- tetradymite-type Bi2Te2Se (space group R-3m): HSE calculated band gap 0.71 eV [experiment: band gap 0.3 eV (n-type)]
- Sb2As (space group P-3m1): r2SCAN+rVV10 mass per unit volume 6.87 g/cc, energy above the convex hull of competing phases 84 meV/atom, cohesive energy 2.81 eV per atom, DOS(EF) 0.44 per eV per atom
- Ta2MgLiHO4 (space group P-6c2): r²SCAN mass per unit volume 7.94 g/cc, energy above the convex hull of competing phases 123 meV/atom, cohesive energy 5.88 eV per atom
- sodium aluminum tetrafluoride (NaAlF4) (space group Cmcm): r²SCAN (remark: without LO-TO splitting) maximum zone-center phonon frequency (no LO-TO splitting) 689 cm^-1
- SrMnO3 (space group Pm-3m), (100) surface: r2SCAN+U (remark: may be polar) surface energy γ 1.31 J/m²
- silver scandium telluride AgScTe2 (space group R-3m), (10-14) face: r²SCAN ionization potential 4.99 eV
- delafossite CuYO2 (space group R-3m): r2SCAN+U highest zone-centre vibrational wavenumber excluding the longitudinal-optical (LO) shift 667 cm^-1, ratio of strongest-line to total infrared intensity (I_max/I_tot) 63 %, IIR of the most intense line 1444 km/mol per formula unit, total integrated infrared absorption intensity per unit volume 37.17 km/mol per Å³, ν (strongest IR line) 326 cm^-1
- GeSi (space group P-3m1), temperature: 300: Boltzmann equation in PET-MAD, on a structure that the potential relaxed and DFT didn't off-diagonal fraction κOD/κL at 300 K (phonon Boltzmann transport, MLFF) 0.72 %, τ_4ph⁻¹/τ_tot⁻¹ for heat-carrying phonons at T = 300 K (machine-learned potential, Boltzmann equation) 6.0 %, thermal-conductivity-weighted median phonon mean free path at 300 K from the BTE with a machine-learning interatomic potential 119.3 nm, κ_lat (a axis, 300 K, MLIP-BTE) 46.40 W m⁻¹ K⁻¹, bb component of the lattice thermal conductivity tensor at 300 K (BTE with MLIP force constants) 46.40 W m⁻¹ K⁻¹, lattice thermal conductivity along the c axis at 300 K (BTE, MLIP) 21.14 W m⁻¹ K⁻¹
- CdZnGa3As3S2 (space group Pmn21): HSE06 with spin-orbit coupling n-side electron DOS mass 0.13 m0, calculated excess of the smallest direct bandgap over the fundamental bandgap 0.00 eV
- Nb-Mn-Co compound NbMnCo2 (space group Fm-3m): phonons alone in PBEsol, with the spins held in order, at 300 K phonon-limited electrical resistivity at 300 K 15.73 μΩ cm, phonon-limited electron mean free path at 300 K 13.6 nm
- lithium copper zinc silicide Li4CuZnSi2 (space group P-4m2): GGA-PBEsol formation energy from the elements -0.31 eV per atom
- Sn2In6Cu3Li3S14 (space group P1): a switching path (energies and Berry phases in r2SCAN+rVV10) intrinsic ferroelectric switching field Esw 62.6 MV/cm
- NaLaSn2P4S12 (space group P1): r²SCAN mass per unit volume 3.23 g/cc, energy above the convex hull of competing phases 5 meV/atom, cohesive energy 3.80 eV per atom
- Ni4B9N9Br8 (space group P3m1), (10-12) face: r2SCAN+rVV10 (remark: may be polar) surface energy γ 1.37 J/m²
- tetragonal plumbous oxide: PBEsol, with HSE06's band energies n-type weighted mobility μn(md*/m0)^(3/2) 69 cm²/(V s), hole mobility weighted by the density-of-states effective mass to the power 3/2 86 cm²/(V s), μp in the basal plane of a uniaxial (tetragonal, trigonal or hexagonal) crystal 7 cm²/(V s), electron mobility along [001] (tetragonal) or [0001] (trigonal or hexagonal) 140 cm²/(V s), ambipolar carrier mobility 20 cm²/(V s)
- barium sulfide BaS8 (space group C2/c): r²SCAN magnetic moment 0.00 μB per atom
- Ti3MnMgCaO8 (space group R3m), double counting: following, bands: pbesol, kelvin: 600: PBEsol+DMFT at 600 K, paramagnetic, with an assumed rate for phonons (remark: with mostly assumed scattering) electrical resistivity at 600 K from dynamical mean-field theory 310 μΩ cm, thermopower at 600 K from DMFT -62 μV K⁻¹
- Y2O3 (space group R-3c), temperature: 300: HSE c-axis κl at T = 300 K obtained by solving the BTE at the HSE06 level 12.51 W m⁻¹ K⁻¹ [experiment: Y2O3 (cubic, Ia-3): thermal conductivity 13.5 W/(m K) (single crystal, 300 K)]
- KNaSrHgSbAs (space group Pmc21): HSE06 with spin-orbit coupling proportion of conduction band edge spin polarization along one axis, HSE06 hybrid functional 77 %, CBM spin splitting (HSE06) 20 meV, HSE06+SOC band gap 0.54 eV, proportion of spin along one axis at the top of the valence band (HSE06 functional) 98 %, valence-band-edge spin splitting calculated with HSE06 30 meV, HSE06 valence-band-edge Rashba constant 1.27 eV Å
- Mg2SbN3 (space group Imm2): r²SCAN magnetic moment 0.00 μB per atom
- AcHO (space group R-3m): r²SCAN bulk modulus B0 78 GPa
- Ba-Pb compound BaPb2 (space group R-3m): r²SCAN cell volume per atom 40.8 Å³ per atom
- Mg3NiO4 (space group R-3m): r2SCAN+U bulk modulus B0 178 GPa
- SrO2 (space group C2/c), gap: G0W0: G0W0@r2SCAN calculated smallest direct gap from G₀W₀, neglecting the electron–hole interaction 6.45 eV
- Nb3SiO6F6 (space group Im-3m), (111) face: r²SCAN work function 6.04 eV
- bismuth scandium selenide BiScSe2 (space group R-3m): r2SCAN+rVV10 magnetic moment 0.00 μB per atom
- barium hafnium telluride Ba2HfTe4 (space group Pbam): r2SCAN+rVV10 bulk modulus B0 35 GPa
- trigonal GST-124, temperature: 600, bands: hse06, carriers: holes, doping: 19: AMSET without the carriers' screening of phonons (r2SCAN's bands fitted to HSE06's, with spin-orbit coupling) relative contribution of polar optical phonons to hole scattering in the pure crystal at 600 K 88 %, polar optical phonon scattering rate of holes in the pure crystal at 600 K 60.9 per ps, AMSET-predicted p-type electrical conductivity at a carrier density of 10¹⁹ cm⁻³ and T = 600 K 201 S/cm, Seebeck coefficient calculated with AMSET at 600 K and a hole concentration of 10¹⁹ cm⁻³ 263 μV K⁻¹
- zinc germanium dinitride (ZnGeN2) (space group Pmc21): r²SCAN formation energy from the elements -0.31 eV per atom
- AlSiP (space group Pmn21): r2SCAN+rVV10 calculated smallest direct gap 1.19 eV
- TaTiLa2O3N3 (space group Pc): r²SCAN mass per unit volume 7.71 g/cc, energy above the convex hull of competing phases 3 meV/atom, cohesive energy 6.96 eV per atom
- TiVTc2 (space group Fm-3m), spin-orbit: if heavy: r²SCAN ρ(300 K) for 8 nm × 8 nm wire (r2SCAN, SOC-corrected where applicable) 18.2 μΩ cm